{"compound": "a-InGaZnO4 (low density, 4.75 g/cc)", "system": "Zn atom (with a share of the trapped electrons; neighbours O at 1.87 and 1.93 Å; nearest metal In at 2.57 Å; 2.35 Å from the defect) at an O vacancy (charge 0; the missing O was bonded to 1 In, 1 Ga and 2 Zn; nearest metals Zn at 2.1 Å, Ga at 2.2 Å, In at 2.3 Å, Zn at 2.4 Å and Zn at 3.0 Å)", "method": "HSE06 ΔSCF on r2SCAN geometries", "remark": "not checked against measurements; a learned potential made the glass", "core-level Zn 2p binding-energy shift (relative to its element's mean in the defect-free film) [eV]": 0.03}
{"compound": "amorphous oxide with a metal composition of In:Ga:Zn = 2:1:2", "system": "Zn atom (neighbours O at 1.92, 1.94 and 1.96 Å; H at 1.72 Å; nearest metal Zn at 2.87 Å; 1.72 Å from the defect) at an O vacancy holding one H (charge +1; as H on metal; the missing O was bonded to 2 In and 2 Zn; nearest metals Zn at 1.8 Å, Zn at 1.9 Å, In at 2.2 Å, In at 2.6 Å and Ga at 3.4 Å)", "method": "HSE06 ΔSCF on r2SCAN geometries", "remark": "not checked against measurements; a learned potential made the glass; without the cell's charged background, about 0.2 eV higher per unit of positive charge", "core-level Zn 2p binding-energy shift (relative to its element's mean in the defect-free film) [eV]": 0.40}